First-principles data

Task: estimate the HSE06 result for a (0001) film of Cr3N2 (approx. thickness 7 Å, P instead of the outermost N).
Answer: DOS within ~0.2 eV of EF 0.846 states/eV per atom

Q: What does optB86b-vdW give for a Fr2NbBr6(111) slab (space group Fm-3m, No. 225) (t_film = 12.4 Å)?
A: The DOS within ~0.2 eV of EF is 1.365 states/eV per atom.

Q: What does GAM give for a Fe3B(010) slab (space group Pnma, No. 62) (t_film = 16.3 Å)?
A: The DOS within ~0.2 eV of EF is 0.694 states/eV per atom, the DOS spin polarization near EF is -56.31 % and the maximum local spin moment is 2.771 μB.

Q: What does PBEsol give for a Sc2FeSi2(010) slab (space group C2/m, No. 12) (t_film = 7.9 Å)?
A: The DOS within ~0.2 eV of EF is 0.846 states/eV per atom, the DOS spin polarization near EF is -0.25 % and the maximum local spin moment is 1.400 μB.

As measured, CoPd3 (phase not stated) has an ordered moment of 1.92 μB (for Co, neutron diffraction).
Task: estimate the HSE06 result for CoPd3 (space group I4/mmm).
Answer: DOS within ~0.2 eV of EF 0.443 states/eV per atom, DOS spin polarization near EF -45.74 % and maximum local spin moment 2.623 μB

Task: estimate the HSE03 result for a Ti3In(111) slab (space group Pm-3m, No. 221) (t_film = 9.5 Å).
Answer: DOS within ~0.2 eV of EF 1.041 states/eV per atom

Task: estimate the r2SCAN result for NiSi (space group P4/mmm).
Answer: DOS within ~0.2 eV of EF 0.381 states/eV per atom and ⟨vF⟩ 4.409 10⁵ m/s

Q: What does rMS-RPBEl give for a Ca3IrAl3Si2(10-10) slab (space group P-62m, No. 189) (t_film = 11.8 Å)?
A: The DOS within ~0.2 eV of EF is 0.575 states/eV per atom.

Q: What does r2SCAN give for a Pt2NiZn(100) slab (space group I4/mmm, No. 139) (t_film = 9.7 Å)?
A: The DOS within ~0.2 eV of EF is 0.610 states/eV per atom, the DOS spin polarization near EF is -40.06 % and the maximum local spin moment is 1.105 μB.

Task: estimate the LDA result for a Ti2WRh(110) slab (space group P4/mmm, No. 123) (t_film = 6.6 Å).
Answer: DOS within ~0.2 eV of EF 1.255 states/eV per atom

Q: What does r2SCAN+rVV10 give for Pd3Ag (space group P6_3/mmc, No. 194)?
A: The DOS within ~0.2 eV of EF is 1.140 states/eV per atom.

Q: What does PBEsol give for a (100) film of SrMnRhGe2 (approx. thickness 8 Å, Cu instead of the outermost Mn)?
A: The DOS within ~0.2 eV of EF is 0.593 states/eV per atom, the DOS spin polarization near EF is -7.55 % and the maximum local spin moment is 2.724 μB.